Calculated properties

- TaNbNi<sub>2</sub> (P4/mmm, No. 123): HSE12s density of states N(E) averaged over approximately E<sub>F</sub> ± 0.2 eV 0.725 states/eV per atom
- La3Sn2Ga (P-3m1): GGA-PBEsol mass density 7.010 g/cm³, average nearest-neighbour interatomic distance 3.286 Å, lattice constant a 5.471 Å, lattice constant c 6.615 Å, Sn-site bond length averaged over the 14 nearest neighbours 3.570 Å
- LiRbNa<sub>2</sub>S<sub>2</sub> (P4mm, No. 99): r²SCAN calculated direct gap E<sub>g</sub>,dir 2.684 eV
- Fe<sub>2</sub>Co<sub>4</sub>AlGaC<sub>2</sub> (I4/mmm, No. 139): r²SCAN density of states N(E) averaged over approximately E<sub>F</sub> ± 0.4 eV 0.568 states/eV per atom, degree of spin polarisation around E<sub>F</sub> -33.96 %, highest Γ-point phonon frequency of the simulation cell 737.4 cm⁻¹, maximum spin magnetic moment on a single atom 2.145 μB
- WSeTe (C2/m, No. 12), -2% biaxial strain in the (100) plane: optPBE-vdW density of states N(E) averaged over approximately E<sub>F</sub> ± 0.2 eV 0.289 states/eV per atom, strain-induced change in total energy 11.98 meV per atom, mean in-plane stress (negative in compression) -3.748 GPa
- Mg<sub>2</sub>ZnAs<sub>2</sub> (P3m1, No. 156), -0.75% biaxial strain in the (0001) plane: HSE06 calculated VBM–CBM gap 1.2 eV
- Ga<sub>2</sub>Al<sub>2</sub>Te<sub>5</sub>S (Cm, No. 8): MACE-MPA-0+D3(BJ) (machine-learned potential) isotropic shear modulus μ (Hill approximation) 15.43 GPa, VRH-averaged elastic modulus E 39.89 GPa, VRH Poisson's ratio 0.292
- RbNaMgO2 (C2/c), at 20 GPa: r²SCAN (remark: without LO-TO splitting) highest-frequency Γ mode without LO–TO splitting 763 cm⁻¹
- AgInC<sub>4</sub>N<sub>4</sub> (P-43m, No. 215), at 1.5 GPa: HSE06+BSE ground-state direct-exciton binding energy 1.973 eV, energy of the lowest optically active exciton 3.911 eV, n(589 nm) with excitonic effects 1.674
- CaHfAu<sub>2</sub> (P4/mmm, No. 123): GGA-PBEsol θ<sub>D</sub> from elastic constants 197.2 K
- V2Al (Fmmm): LDA (VWN) calculated VBM–CBM gap 0.0 eV
- Sb8Te3S9 (Pm): rVV10 calculated VBM–CBM gap 0.6 eV
- PdP<sub>2</sub>O<sub>6</sub> (Pmna, No. 53), +3% uniaxial strain along [100], other dimensions held: MACE-MPA-0 (machine-learned potential) (remark: without LO-TO splitting) highest-frequency Γ mode without LO–TO splitting 1094 cm⁻¹
- 1T-vanadium diselenide: r2SCAN+D3(BJ) (remark: without LO-TO splitting) highest-frequency Γ mode without LO–TO splitting 317 cm⁻¹
- AgAl3As2Te2 (P-4m2), -1.6% biaxial strain in the (100) plane: DD-RSH-CAM calculated VBM–CBM gap 1.5 eV
- MgCdGe2As4 (I-4), at 1 GPa: HSE06 calculated direct gap E<sub>g</sub>,dir 1.129 eV